Simulation summary

GaAlPSb (P2/m) by r2SCAN → ΔEf -0.1 eV/atom
K2NaCdF6 (I4/m), Hg substituting for Cd, 1 in 4 by LDA (remark: doubtful: it includes the strain energy of another functional's geometry) → ΔE_sub 1.4 eV
Fr2TaCl6 (Fm-3m), (111) surface, 6.0 Å film by r2SCAN → vacuum work function 3.1 eV
NbRuNiAl (I-4m2), (100) surface, 6.0 Å film by PBEsol → electronic density of states near the Fermi level (within about 0.2 eV) 0.887 states/eV per atom